Calculated properties

(100)-oriented Si slab with a 2×1 reconstruction and every dimer atom singly terminated by F, one impact of a neutral 75 eV Ar atom, normal incidence (polar angle 0°), impact parameter 0.1 Å to the highest atom (F), 0.11 Å to F 1.5 Å above the top and 0.60 Å to Si at the top, slab temperature 0 K, at the force maximum on the projectile
functional: r²SCAN+rVV10 on r²SCAN geometries
remark: not checked against measurements; one trajectory, not a mean
potential energy referenced to the undisturbed surface and a distant projectile: 31.13 eV